Computed values

Task: estimate the PBEsol result for ScAl₂GaN₄ [Cmmm, no. 65].
Answer: mean electron mass 0.52 electron masses

Q: What does MACE-MPA-0 (machine-learned potential) give for MoPt4 [R-3m]?
A: The shear modulus (Hill average) is 66.46 GPa, the Young's modulus (Hill average) is 183.3 GPa, the elastic constant C11 is 364.4 GPa, the elastic constant C12 is 220.0 GPa, the elastic constant C13 is 175.5 GPa and the elastic constant C33 is 401.2 GPa.

Task: estimate the LDA result for Y₃GaO₆ [Cmc2₁, no. 36] (remark: doubtful).
Answer: hole mass (harmonic mean over directions) 1.847 m_e

Task: estimate the SOGGA11 result for WCoPt₂ [I4/mmm, no. 139] (spins ferromagnetic).
Answer: net moment 0.1 μB per atom

Q: What does PBEsol+DMFT give for W₂MoCo₃ [Pmm2, no. 25]?
A: The largest lasting moment of a d shell in the paramagnet is 0.372 μB, the largest instantaneous moment of a d shell is 1.752 μB and the mass enhancement of the quasiparticles is 1.439.

Q: What does PBEsol give for CaLa2Zn6 [P6/mmm]?
A: The energy of formation is -0.3 eV per atom.

Q: What does PET-OMAD-S (machine-learned potential) give for Ca₃Al₂In₄ [C2/m, no. 12]?
A: The bulk modulus is 44 GPa.

Task: estimate the PBEsol result for ordered Ti₀.₅Hf₀.₅Mn₂ [P-3m1, no. 164].
Answer: density of states within about 0.4 eV of the Fermi level 1.314 states/eV per atom

Task: estimate the PBEsol result for Cd3Sn2SeTe4 [Imm2].
Answer: energy of formation -0.3 eV per atom

Q: What does HSE12s+SOC give for fergusonite LuNbO4 [C2/c] (remark: doubtful)?
A: The mean electron mass is 1.42 electron masses.

Task: estimate the TM result for KMn2Br7 [Cmmm] (remark: not the ground state).
Answer: net moment 0.8 μB per atom

Q: What does MACE-MPA-0 (machine-learned potential) give for SrNiIn [Pnma] (remark: without LO-TO splitting)?
A: The top optical phonon is 140 cm⁻¹.